compound	symmetry	system	method	remark	work function Φ [eV]
SrBa2Ge6(100)	Immm	7.0 Å film	DFT-PBEsol	-	3.29
MnSnSe4	C2/m	sheet, 2 layers	rVV10	-	5.70
silver nickelate (AgNiO2)	-	film with its surfaces parallel to the (100) planes, about 10 Å thick (on the ordered crystal's own axes), with S for the outermost O	DFT-PBEsol	-	5.27
dinickel silicide (Ni2Si)	-	film with its surfaces parallel to the (100) planes, about 8 Å thick	DFT-HSE06	-	4.81
Co2Pd2Ni5	C2/m	(100) surface, 20.5 Å film	DFT-r2SCAN	-	4.43
AlYSi(110)	I4_1md	5.7 Å film	r2SCAN+SOC	-	3.85
Ti3Hf2Ge4(010)	P2_1/c	6.8 Å film	DFT-PBEsol	-	3.49
CmAs	-	film with its surfaces parallel to the (001) planes, about 12 Å thick, with Sn for the outermost Cm	DFT-HSE06	-	5.17
InAg2Au6(010)	C2/m	6.3 Å film	DFT-PBEsol	-	4.83
GaCoIrSc(110)	F-43m	10.7 Å film	DFT-r2SCAN	doubtful	4.16
Rh3Mn2Ge(010)	Cmmm	6.4 Å film	DFT-HSE06	-	4.55
SnPd2BaSb(010)	P2_1/m	7.0 Å film	DFT-r2SCAN	-	3.56
ScRuNiSi2	I-4m2	(100) surface, 7.7 Å film	DFT-PBEsol	-	4.54
Rb4Hg2O	C2/m	(110) surface, 12.3 Å film	DFT-PBEsol	-	1.86
PtFe3(100)	I4/mmm	5.5 Å film	DFT-HSE06	doubtful: the run may have ended in a false, metastable or unconverged electronic or spin state	4.43
AlAu6Pd2(110)	C2/m	11.6 Å film	DFT-r2SCAN	-	4.82